Calculated properties

Within GAM, the (001) surface of InAu3Sn (space group Pmmn) (9.8 Å film) is found to have an E_vac − E_F of 4.20 eV.
a (0001)-oriented trigonal Co2Ni3Cu surface (space group P-3m1) (t_film = 12.1 Å) was studied in r²SCAN, where its E_vac − E_F equals 4.75 eV.